Calculated properties

| formula | symmetry | case | theory | remark | result |
|---|---|---|---|---|---|
| In₂TeS₄ | I4/m, No. 87 | - | HSE06 | - | HSE06 minimum same-k energy spacing from the lowest conduction band to the next near the conduction band minimum (up to 5 eV) 0.93 eV; average effective mass of the heavier carrier (HSE06) 2.815 m₀ |
| HgGa4As4S | R3m | - | HSE06 | - | HSE06 minimum same-k energy spacing from the lowest conduction band to the next near the conduction band minimum (up to 5 eV) 0.56 eV |
| β′-molybdenum(VI) oxide | P2₁/c, No. 14 | - | HSE06 | - | HSE06 minimum same-k energy spacing from the lowest conduction band to the next near the conduction band minimum (up to 5 eV) 0.00 eV |
| Ag₂CdSiS₄ | Pc, No. 7 | carriers: electrons | HSE06 | - | HSE06 minimum same-k energy spacing from the lowest conduction band to the next near the conduction band minimum (up to 5 eV) 1.28 eV |
| AgIn₂PSe₂ | I-4m2, No. 119 | - | HSE06 | - | HSE06 minimum same-k energy spacing from the lowest conduction band to the next near the conduction band minimum (up to 5 eV) 1.69 eV |
| Si₂Se | Cmcm, No. 63 | - | HSE06 | - | HSE06 minimum same-k energy spacing from the lowest conduction band to the next near the conduction band minimum (up to 5 eV) 0.66 eV |
| Ga₂GeSe | I-42d, No. 122 | - | HSE06 | - | HSE06 minimum same-k energy spacing from the lowest conduction band to the next near the conduction band minimum (up to 5 eV) 0.82 eV |
| defect chalcopyrite HgIn2Te4 | I-4 | - | HSE06 | - | HSE06 minimum same-k energy spacing from the lowest conduction band to the next near the conduction band minimum (up to 5 eV) 0.75 eV |
| Tl₃SiTe₃ | P-1, No. 2 | - | HSE06 | - | HSE06 minimum same-k energy spacing from the lowest conduction band to the next near the conduction band minimum (up to 5 eV) 0.05 eV |
| GaAlTe₂ | P-6m2, No. 187 | - | HSE06 | - | HSE06 minimum same-k energy spacing from the lowest conduction band to the next near the conduction band minimum (up to 5 eV) 0.23 eV |
| CdSb₂F₈ | C2/c, No. 15 | carriers: electrons | HSE06 | - | HSE06 minimum same-k energy spacing from the lowest conduction band to the next near the conduction band minimum (up to 5 eV) 0.18 eV |
| Ba₃Ge₂As₄ | P2₁/c, No. 14 | - | HSE06 | - | HSE06 minimum same-k energy spacing from the lowest conduction band to the next near the conduction band minimum (up to 5 eV) 0.00 eV |
| AgZnGaS₃ | Cm, No. 8 | - | HSE06 | - | HSE06 minimum same-k energy spacing from the lowest conduction band to the next near the conduction band minimum (up to 5 eV) 1.63 eV |
| chalcopyrite BeSnAs₂ | - | - | HSE06 | - | HSE06 minimum same-k energy spacing from the lowest conduction band to the next near the conduction band minimum (up to 5 eV) 0.12 eV |
| beta-NaFeO2-type magnesium tin nitride | - | - | HSE06 | - | HSE06 minimum same-k energy spacing from the lowest conduction band to the next near the conduction band minimum (up to 5 eV) 2.57 eV |
| Ba2GeAs2 | P21/c | - | HSE06 | - | HSE06 minimum same-k energy spacing from the lowest conduction band to the next near the conduction band minimum (up to 5 eV) 0.13 eV |
| CuInSnSe₄ | I-4, No. 82 | - | HSE06 | - | HSE06 minimum same-k energy spacing from the lowest conduction band to the next near the conduction band minimum (up to 5 eV) 1.36 eV |
| cubic magnesium germanide | - | - | HSE06 | - | HSE06 minimum same-k energy spacing from the lowest conduction band to the next near the conduction band minimum (up to 5 eV) 0.51 eV |
| Ag₂CdGeTe₄ | I-4, No. 82 | - | HSE06 | - | HSE06 minimum same-k energy spacing from the lowest conduction band to the next near the conduction band minimum (up to 5 eV) 1.48 eV |
| CuIn₃Se₅ | P1, No. 1 | - | HSE06 | - | HSE06 minimum same-k energy spacing from the lowest conduction band to the next near the conduction band minimum (up to 5 eV) 2.51 eV |
| Sr3Si2As4 | C2/c | - | HSE06 | - | HSE06 minimum same-k energy spacing from the lowest conduction band to the next near the conduction band minimum (up to 5 eV) 0.30 eV |
| CdGaSbTe | R3m | carriers: electrons | HSE06 | - | HSE06 minimum same-k energy spacing from the lowest conduction band to the next near the conduction band minimum (up to 5 eV) 1.34 eV |
| NiSnBr₆ | P-31c, No. 163 | - | HSE06 | without spin-orbit coupling | HSE06 minimum same-k energy spacing from the lowest conduction band to the next near the conduction band minimum (up to 5 eV) 0.04 eV; mean intralayer effective mass of electrons with the HSE06 hybrid functional 1.29 m₀ |
| In₃VO₇ | Cmcm, No. 63 | - | HSE06 | - | HSE06 minimum same-k energy spacing from the lowest conduction band to the next near the conduction band minimum (up to 5 eV) 0.10 eV; HSE06 DOS effective mass m*_d (electron or hole, whichever is larger) 2.32 m₀ |
| ZnSb₂F₈ | P2₁/c, No. 14 | carriers: electrons | HSE06 | - | HSE06 minimum same-k energy spacing from the lowest conduction band to the next near the conduction band minimum (up to 5 eV) 0.09 eV |
| orthorhombic LaInO3 | Pnma | - | HSE06 | - | HSE06 minimum same-k energy spacing from the lowest conduction band to the next near the conduction band minimum (up to 5 eV) 2.13 eV |
| In₃SbSe₆ | P-1, No. 2 | - | HSE06 | - | HSE06 minimum same-k energy spacing from the lowest conduction band to the next near the conduction band minimum (up to 5 eV) 0.07 eV |
| erniggliite (Tl₂SnAs₂S₆) | - | - | HSE06 | - | HSE06 minimum same-k energy spacing from the lowest conduction band to the next near the conduction band minimum (up to 5 eV) 1.19 eV; average effective mass of the heavier carrier (HSE06) 0.942 m₀ |
| SbCl5 | P63/mmc | - | HSE06 | - | HSE06 minimum same-k energy spacing from the lowest conduction band to the next near the conduction band minimum (up to 5 eV) 0.11 eV; limited conduction-band DOS effective mass from HSE06 0.471 m₀ |
| Ga2Te3 | Cc | - | HSE06 | - | HSE06 minimum same-k energy spacing from the lowest conduction band to the next near the conduction band minimum (up to 5 eV) 0.06 eV |
| TlSrCl3 | Pnma | carriers: electrons | HSE06 | - | HSE06 minimum same-k energy spacing from the lowest conduction band to the next near the conduction band minimum (up to 5 eV) 0.00 eV |
| SbF3 | Ama2 | - | HSE06 | - | HSE06 minimum same-k energy spacing from the lowest conduction band to the next near the conduction band minimum (up to 5 eV) 0.23 eV |